DFT results

formula	space group	case	measured	method	remark	result
Er3Rh2In3	P-62m	-	-	r²SCAN	4f moments left out	magnetic moment 0.00 Bohr magnetons per atom
SrGaTaO5	C2/c	-	-	r²SCAN	-	calculated energy gap 4.17 eV
Al3Ga28TlO48	P1	-	-	r²SCANh	-	V/N 10.4 Å3/atom
TiGe2O6	P4_2/mnm	-	-	HSE	-	calculated minimum direct band gap 3.27 eV
In4Hf3	P4/mbm	-	-	r²SCAN	-	ΔHf -0.12 eV per atom
Ba3GeO5	I4/mcm	-	-	r²SCAN	or more	hole effective mass in the heaviest direction 50 mₑ
Mn2TeO6	P42/mnm	-	-	HSE	-	calculated minimum direct band gap 2.29 eV
hexagonal GeSb4Te7	P-3m1	-	formation enthalpy -135.32 kJ/mol (layered tetradymite-like, 298 K, silver-saturated, extrapolated from 455-505 K, EMF of galvanic cells)	r²SCAN	-	ΔHf -0.11 eV per atom
CuSn12Si16As3	P1	-	-	r²SCAN	-	modulus of rigidity (G) 41 GPa; Young's modulus 103 GPa
TiBa2Si2O8	P4bm	(210) surface plane	-	band alignment (HSE06, as a correction to r²SCAN)	from the mean of two faces 2.0 eV apart; about 0.8 eV more on a face of like energy; a learned potential puts a cut that couldn't be used 0.43 J/m² lower	HSE06 CBO vs. InP 2.65 eV
LaGeSb	Cmcm	(021) surface	-	r²SCAN	-	workfunction 4.37 eV
CdMgGe2As4	I-4	-	-	a fit to the RPA's screening (on r²SCAN's bands)	-	inverse range of the dielectric screening 1.16 Å⁻¹